Computed values

* In3GaSb2P2 [Cmm2]: PBEsol+D3(BJ)+SOC (remark: doubtful: it includes the strain energy of another functional's geometry) E$_{mix}$ (ref. In$_{3}$GaP$_{4}$ and In$_{3}$GaSb$_{4}$, both P-43m) 51.75 meV per atom